First-principles data

1. splitting of molecularly adsorbed N2 into 2 N adatoms on the Si-terminated (112) facet of tetragonal-phase WSi2: harmonic transition-state theory on rev-vdW-DF2 (remark: this method missed its lab check on barriers; the surface itself rearranges) base-10 logarithm of the forward reaction rate constant in s⁻¹ at 200 °C -1.2, base-10 logarithm of the forward reaction rate constant in s⁻¹ at 300 °C 0.6, base-10 logarithm of the forward reaction rate constant in s⁻¹ at 400 °C 1.8, log10(k_rev/s⁻¹) at 300 °C, per site at unit coverages -11.5, log10 of the reactive sticking coefficient at 300 °C -11.6
2. reaction (Cp)* → cyclo[CCHCHCHCH]* + H* on Rh(111) precovered with 9.9 O per nm², in-plane cell area 1.01 nm²: harmonic transition-state theory on rev-vdW-DF2 (remark: this method missed its lab check on clean surfaces' barriers; the layer rearranges into a higher form than its reference, and a lower one may exist; the search may have missed a lower arrangement of the layer) base-10 logarithm of the forward reaction rate constant in s⁻¹ at 200 °C -1.5, base-10 logarithm of the forward reaction rate constant in s⁻¹ at 300 °C 1.2, base-10 logarithm of the forward reaction rate constant in s⁻¹ at 400 °C 3.1, log10(k_rev/s⁻¹) at 300 °C, per site at unit coverages 10.8
3. reaction (EtCp)* → cyclo[C(CHCH3)CHCHCHCH]* + H* on Si-terminated IrSi(011) (axes b < a < c): harmonic transition-state theory on RPBE//rev-vdW-DF2 base-10 logarithm of the forward reaction rate constant in s⁻¹ at 200 °C 5.7, base-10 logarithm of the forward reaction rate constant in s⁻¹ at 300 °C 6.9, base-10 logarithm of the forward reaction rate constant in s⁻¹ at 400 °C 7.8, log10(k_rev/s⁻¹) at 300 °C, per site at unit coverages 8.2
4. reaction Mo((CH3)3CN)2(N(CH3)2)2* → Mo((CH3)3CN)2(N(CH3)2)* + N(CH3)2* on Mo(110): harmonic transition-state theory on r2SCAN+rVV10//rev-vdW-DF2 (remark: the same calculation in rev-vdW-DF2 missed its lab check on barriers) base-10 logarithm of the forward reaction rate constant in s⁻¹ at 200 °C 5.5, base-10 logarithm of the forward reaction rate constant in s⁻¹ at 300 °C 6.8, base-10 logarithm of the forward reaction rate constant in s⁻¹ at 400 °C 7.8, log10(k_rev/s⁻¹) at 300 °C, per site at unit coverages -4.5, log10 of the reactive sticking coefficient at 300 °C 0.0
5. SiCl2F2(ads) → SiCl2F(ads) + F(ads) on Si-terminated RhSi(011) (MnP type, axes b < a < c): harmonic transition-state theory on optB88-vdW//rev-vdW-DF2 (remark: the same calculation in rev-vdW-DF2 missed its lab check on barriers; further bonds break past the saddle) base-10 logarithm of the forward reaction rate constant in s⁻¹ at 200 °C 3.4, base-10 logarithm of the forward reaction rate constant in s⁻¹ at 300 °C 4.9, base-10 logarithm of the forward reaction rate constant in s⁻¹ at 400 °C 6.0, log10(k_rev/s⁻¹) at 300 °C, per site at unit coverages -4.0, log10 of the reactive sticking coefficient at 300 °C -7.3
6. reaction cyclo[C(CH(CH3)2)CHCH2C(CH3)CHCH]* → cymene* + H* on Ru(10-15), cymene: p-cymene: harmonic transition-state theory on RPBE//rev-vdW-DF2 base-10 logarithm of the forward reaction rate constant in s⁻¹ at 200 °C 9.2, base-10 logarithm of the forward reaction rate constant in s⁻¹ at 300 °C 9.9, base-10 logarithm of the forward reaction rate constant in s⁻¹ at 400 °C 10.4, log10(k_rev/s⁻¹) at 300 °C, per site at unit coverages 5.6
7. SiI3N(C(CH3)(NCH3))(CH3)_ad → SiI2N(C(CH3)(NCH3))(CH3)_ad + I_ad on NiSi2(111) (Si termination): harmonic transition-state theory on RPBE//rev-vdW-DF2 (remark: a lower, chelated state may have been missed; the reactant is unbound in this method, so this means little) base-10 logarithm of the forward reaction rate constant in s⁻¹ at 200 °C 12.2, base-10 logarithm of the forward reaction rate constant in s⁻¹ at 300 °C 12.2, base-10 logarithm of the forward reaction rate constant in s⁻¹ at 400 °C 12.2
8. reaction Mo((CH3)3CN)2(N(CH3)2)2* → Mo((CH3)3CN)2(N(CH3)2)* + N(CH3)2* on Si-terminated Mo3Si(110): harmonic transition-state theory on optB88-vdW//rev-vdW-DF2 (remark: the same calculation in rev-vdW-DF2 missed its lab check on barriers; the barrier may be far too high, as the path may not begin at the reactant's lowest pose) base-10 logarithm of the forward reaction rate constant in s⁻¹ at 200 °C 6.5, base-10 logarithm of the forward reaction rate constant in s⁻¹ at 300 °C 7.7, base-10 logarithm of the forward reaction rate constant in s⁻¹ at 400 °C 8.6, log10(k_rev/s⁻¹) at 300 °C, per site at unit coverages 0.1, log10 of the reactive sticking coefficient at 300 °C 0.0
9. W–O bond scission in WO(N(CH3)2)* to form W(N(CH3)2)* and O* on W(110): harmonic transition-state theory on r2SCAN+rVV10//rev-vdW-DF2 (remark: the same calculation in rev-vdW-DF2 missed its lab check on barriers) base-10 logarithm of the forward reaction rate constant in s⁻¹ at 200 °C 0.5, base-10 logarithm of the forward reaction rate constant in s⁻¹ at 300 °C 2.7, base-10 logarithm of the forward reaction rate constant in s⁻¹ at 400 °C 4.3, log10(k_rev/s⁻¹) at 300 °C, per site at unit coverages 5.4
10. CH2CH2I(ads) → C2H4(ads) + I(ads) on the Ni(111) surface: harmonic transition-state theory on optB88-vdW//rev-vdW-DF2 (remark: the same calculation in rev-vdW-DF2 missed its lab check on barriers; the saddle is mainly another motion than the bond's breaking) base-10 logarithm of the forward reaction rate constant in s⁻¹ at 200 °C 11.4, base-10 logarithm of the forward reaction rate constant in s⁻¹ at 300 °C 11.6, base-10 logarithm of the forward reaction rate constant in s⁻¹ at 400 °C 11.7, log10(k_rev/s⁻¹) at 300 °C, per site at unit coverages -7.5
11. the reaction SiH2CH3* → CH3* + SiH2* on Ni/Si-terminated NiSi(111): harmonic transition-state theory on optB88-vdW//rev-vdW-DF2 (remark: the same calculation in rev-vdW-DF2 missed its lab check on barriers) base-10 logarithm of the forward reaction rate constant in s⁻¹ at 200 °C 1.9, base-10 logarithm of the forward reaction rate constant in s⁻¹ at 300 °C 3.7, base-10 logarithm of the forward reaction rate constant in s⁻¹ at 400 °C 5.0, log10(k_rev/s⁻¹) at 300 °C, per site at unit coverages 0.5
12. elementary step Mo(NH2)(CO)2* → Mo(NH2)(CO)* + CO* on the Mo/N termination of β-Mo2N(001): harmonic transition-state theory on rev-vdW-DF2 (remark: this method missed its lab check on barriers; the surface itself rearranges) base-10 logarithm of the forward reaction rate constant in s⁻¹ at 200 °C 1.6, base-10 logarithm of the forward reaction rate constant in s⁻¹ at 300 °C 3.5, base-10 logarithm of the forward reaction rate constant in s⁻¹ at 400 °C 4.8
13. Al–Cl scission in adsorbed Al(CH3CH(CH2)CH3)3Cl yielding surface-bound Al(CH3CH(CH2)CH3)3 and Cl fragments on Al/Rh-terminated RhAl(110): harmonic transition-state theory on RPBE//rev-vdW-DF2 (remark: the barrier may be too low, as DFT didn't follow the whole path) base-10 logarithm of the forward reaction rate constant in s⁻¹ at 200 °C 9.8, base-10 logarithm of the forward reaction rate constant in s⁻¹ at 300 °C 10.5, base-10 logarithm of the forward reaction rate constant in s⁻¹ at 400 °C 10.9, log10(k_rev/s⁻¹) at 300 °C, per site at unit coverages 10.3
14. dissociation of adsorbed SiCl3 into adsorbed SiCl2 and Cl on the Co/Si-terminated CoSi(100) surface: harmonic transition-state theory on rev-vdW-DF2 (remark: this method missed its lab check on barriers) base-10 logarithm of the forward reaction rate constant in s⁻¹ at 200 °C 11.6, base-10 logarithm of the forward reaction rate constant in s⁻¹ at 300 °C 11.9, base-10 logarithm of the forward reaction rate constant in s⁻¹ at 400 °C 12.0, log10(k_rev/s⁻¹) at 300 °C, per site at unit coverages 12.2
15. BHCl(ads) → BH(ads) + Cl(ads) on the Co(0001) surface: harmonic transition-state theory on r2SCAN+rVV10//rev-vdW-DF2 (remark: the same calculation in rev-vdW-DF2 missed its lab check on barriers) base-10 logarithm of the forward reaction rate constant in s⁻¹ at 200 °C 8.6, base-10 logarithm of the forward reaction rate constant in s⁻¹ at 300 °C 9.3, base-10 logarithm of the forward reaction rate constant in s⁻¹ at 400 °C 9.8, log10(k_rev/s⁻¹) at 300 °C, per site at unit coverages 6.5
16. dissociation of adsorbed CH3CH2C into adsorbed CH3CHC and H on the Al/Sc-terminated Al3Sc(111) surface: harmonic transition-state theory on RPBE//rev-vdW-DF2 base-10 logarithm of the forward reaction rate constant in s⁻¹ at 200 °C 8.7, base-10 logarithm of the forward reaction rate constant in s⁻¹ at 300 °C 9.5, base-10 logarithm of the forward reaction rate constant in s⁻¹ at 400 °C 10.1, log10(k_rev/s⁻¹) at 300 °C, per site at unit coverages 5.3
17. dissociation of adsorbed CH2CHCHC into adsorbed CHCHCHC and H on the Al/Ir-terminated IrAl(110) surface: harmonic transition-state theory on rev-vdW-DF2 (remark: this method missed its lab check on barriers) base-10 logarithm of the forward reaction rate constant in s⁻¹ at 200 °C 7.0, base-10 logarithm of the forward reaction rate constant in s⁻¹ at 300 °C 8.1, base-10 logarithm of the forward reaction rate constant in s⁻¹ at 400 °C 8.9, log10(k_rev/s⁻¹) at 300 °C, per site at unit coverages 5.9
18. the reaction SiH3Cl* → SiH3* + Cl* on Ru/Si-terminated CsCl-type RuSi(110): harmonic transition-state theory on optB88-vdW//rev-vdW-DF2 (remark: the same calculation in rev-vdW-DF2 missed its lab check on barriers; the saddle has no imaginary mode on a rigid slab; it probably has a faster way to split) base-10 logarithm of the forward reaction rate constant in s⁻¹ at 200 °C 4.3, base-10 logarithm of the forward reaction rate constant in s⁻¹ at 300 °C 5.8, base-10 logarithm of the forward reaction rate constant in s⁻¹ at 400 °C 6.9, log10(k_rev/s⁻¹) at 300 °C, per site at unit coverages 8.1, log10 of the reactive sticking coefficient at 300 °C 0.0
19. the reaction AlH3F* → AlH2F* + H* on Al-terminated Al3Ta(110): harmonic transition-state theory on optB88-vdW//rev-vdW-DF2 (remark: the same calculation in rev-vdW-DF2 missed its lab check on barriers; only an estimate, as no saddle converged) base-10 logarithm of the forward reaction rate constant in s⁻¹ at 200 °C 12.9, base-10 logarithm of the forward reaction rate constant in s⁻¹ at 300 °C 13.1, base-10 logarithm of the forward reaction rate constant in s⁻¹ at 400 °C 13.1, log10(k_rev/s⁻¹) at 300 °C, per site at unit coverages 13.0
20. reaction Ti(CH3NCH2)(N(CH3)2)3* → Ti(N(CH3)2)3* + CH3NCH2* on Al-terminated γ-TiAl(110): harmonic transition-state theory on optB88-vdW//rev-vdW-DF2 (remark: the same calculation in rev-vdW-DF2 missed its lab check on barriers; a lower path, on which other bonds change too, may exist) base-10 logarithm of the forward reaction rate constant in s⁻¹ at 200 °C 7.3, base-10 logarithm of the forward reaction rate constant in s⁻¹ at 300 °C 8.5, base-10 logarithm of the forward reaction rate constant in s⁻¹ at 400 °C 9.3, log10(k_rev/s⁻¹) at 300 °C, per site at unit coverages 0.6
21. AlH2I(a) → AlH2(a) + I(a) on the Al-terminated (001) face of θ-CuAl2: harmonic transition-state theory on optB88-vdW//rev-vdW-DF2 (remark: the same calculation in rev-vdW-DF2 missed its lab check on barriers) base-10 logarithm of the forward reaction rate constant in s⁻¹ at 200 °C 12.5, base-10 logarithm of the forward reaction rate constant in s⁻¹ at 300 °C 12.6, base-10 logarithm of the forward reaction rate constant in s⁻¹ at 400 °C 12.6, log10(k_rev/s⁻¹) at 300 °C, per site at unit coverages 12.0, log10 of the reactive sticking coefficient at 300 °C 0.0
22. reaction Ni(cyclo[C(CHCH3)CHCHCHCH])* → Ni* + cyclo[C(CHCH3)CHCHCHCH]* on Ni-terminated δ-Ni2Si(100) (axes b < a < c): harmonic transition-state theory on r2SCAN+rVV10//rev-vdW-DF2 (remark: the same calculation in rev-vdW-DF2 missed its lab check on barriers) base-10 logarithm of the forward reaction rate constant in s⁻¹ at 200 °C 2.5, base-10 logarithm of the forward reaction rate constant in s⁻¹ at 300 °C 4.4, base-10 logarithm of the forward reaction rate constant in s⁻¹ at 400 °C 5.7, log10(k_rev/s⁻¹) at 300 °C, per site at unit coverages 9.6
23. splitting of COOH* into CO* + OH* on the mixed nitrogen/titanium-terminated TiN(100) surface: harmonic transition-state theory on rev-vdW-DF2 (remark: this method missed its lab check on barriers; the saddle is mainly another motion than the bond's breaking) base-10 logarithm of the forward reaction rate constant in s⁻¹ at 200 °C 8.6, base-10 logarithm of the forward reaction rate constant in s⁻¹ at 300 °C 9.3, base-10 logarithm of the forward reaction rate constant in s⁻¹ at 400 °C 9.8, log10(k_rev/s⁻¹) at 300 °C, per site at unit coverages 3.7
24. the reaction CH3CH(CH3)O* → CH3C(CH3)O* + H* on Si-terminated C49-TiSi2(021) (axes a < c < b): harmonic transition-state theory on optB88-vdW//rev-vdW-DF2 (remark: the same calculation in rev-vdW-DF2 missed its lab check on barriers) base-10 logarithm of the forward reaction rate constant in s⁻¹ at 200 °C -2.4, base-10 logarithm of the forward reaction rate constant in s⁻¹ at 300 °C 0.3, base-10 logarithm of the forward reaction rate constant in s⁻¹ at 400 °C 2.3
25. Al(CH3CH(CH2)CH3)(CH3)(ad) dissociation to Al(CH3)(ad) + CH3CH(CH2)CH3(ad) over Al3Ti(110) (Al termination): harmonic transition-state theory on RPBE//rev-vdW-DF2 (remark: no saddle, as the path falls straight to the products) base-10 logarithm of the forward reaction rate constant in s⁻¹ at 200 °C 11.5, base-10 logarithm of the forward reaction rate constant in s⁻¹ at 300 °C 11.7, base-10 logarithm of the forward reaction rate constant in s⁻¹ at 400 °C 11.9, log10(k_rev/s⁻¹) at 300 °C, per site at unit coverages 10.1
26. elementary step cyclo[CH(O)CHCH2CH2CHCH]* → cyclo[CH(O)CHCH2CHCHCH]* + H* on the Ir(111) surface: harmonic transition-state theory on RPBE//rev-vdW-DF2 base-10 logarithm of the forward reaction rate constant in s⁻¹ at 200 °C 10.1, base-10 logarithm of the forward reaction rate constant in s⁻¹ at 300 °C 10.6, base-10 logarithm of the forward reaction rate constant in s⁻¹ at 400 °C 11.0, log10(k_rev/s⁻¹) at 300 °C, per site at unit coverages 4.7
27. Ta(HBr)(NH2)Br3* → Ta(NH2)Br3* + HBr* on TaN(10-11) (ε phase, N-term.): harmonic transition-state theory on RPBE//rev-vdW-DF2 (remark: no saddle was found on the path) base-10 logarithm of the forward reaction rate constant in s⁻¹ at 200 °C 13.0, base-10 logarithm of the forward reaction rate constant in s⁻¹ at 300 °C 13.1, base-10 logarithm of the forward reaction rate constant in s⁻¹ at 400 °C 13.1, log10(k_rev/s⁻¹) at 300 °C, per site at unit coverages 7.7
28. the reaction C2H4* → 2 CH2* on Si-terminated NbSi2(10-12): harmonic transition-state theory on RPBE//rev-vdW-DF2 base-10 logarithm of the forward reaction rate constant in s⁻¹ at 200 °C 2.2, base-10 logarithm of the forward reaction rate constant in s⁻¹ at 300 °C 4.2, base-10 logarithm of the forward reaction rate constant in s⁻¹ at 400 °C 5.5, log10(k_rev/s⁻¹) at 300 °C, per site at unit coverages 2.2, log10 of the reactive sticking coefficient at 300 °C -9.2
29. the reaction Al(CH3CH(CH2)CH3)* + H* → Al* + CH3CH(CH3)CH3* on Al/Ni-terminated NiAl(110): harmonic transition-state theory on RPBE//rev-vdW-DF2 common logarithm of the rate constant of the forward reaction in s⁻¹ per site, at 200 °C and unit coverages -6.4, common logarithm of the rate constant of the forward reaction in s⁻¹ per site, at 300 °C and unit coverages -2.9, common logarithm of the rate constant of the forward reaction in s⁻¹ per site, at 400 °C and unit coverages -0.5, log10(k_rev/s⁻¹) at 300 °C, per site at unit coverages 2.3
30. decomposition of adsorbed CH3CHCH to adsorbed CH3CCH and adsorbed H on the silicon-terminated (10-11) face of hexagonal MoSi2: harmonic transition-state theory on optB88-vdW//rev-vdW-DF2 (remark: the same calculation in rev-vdW-DF2 missed its lab check on barriers) base-10 logarithm of the forward reaction rate constant in s⁻¹ at 200 °C 5.7, base-10 logarithm of the forward reaction rate constant in s⁻¹ at 300 °C 6.9, base-10 logarithm of the forward reaction rate constant in s⁻¹ at 400 °C 7.7, log10(k_rev/s⁻¹) at 300 °C, per site at unit coverages 4.7
31. the reaction SiClN(C(CH3)(NCH(CH3)2))(CH(CH3)2)* → iPr-amd* + SiCl* on Co/Si-terminated CoSi2(110), iPr-amd: N,N'-diisopropylacetamidinate: harmonic transition-state theory on optB88-vdW//rev-vdW-DF2 (remark: the same calculation in rev-vdW-DF2 missed its lab check on barriers; no saddle, as the path falls straight to the products) base-10 logarithm of the forward reaction rate constant in s⁻¹ at 200 °C 9.0, base-10 logarithm of the forward reaction rate constant in s⁻¹ at 300 °C 9.7, base-10 logarithm of the forward reaction rate constant in s⁻¹ at 400 °C 10.1, log10(k_rev/s⁻¹) at 300 °C, per site at unit coverages 4.5
32. reaction H2* + I* → HI* + H* on Si-terminated TiSi(210) (axes b < c < a): harmonic transition-state theory on r2SCAN+rVV10//rev-vdW-DF2 (remark: the same calculation in rev-vdW-DF2 missed its lab check on barriers) common logarithm of the rate constant of the forward reaction in s⁻¹ per site, at 200 °C and unit coverages -1.5, common logarithm of the rate constant of the forward reaction in s⁻¹ per site, at 300 °C and unit coverages 0.9, common logarithm of the rate constant of the forward reaction in s⁻¹ per site, at 400 °C and unit coverages 2.7, log10(k_rev/s⁻¹) at 300 °C, per site at unit coverages 9.8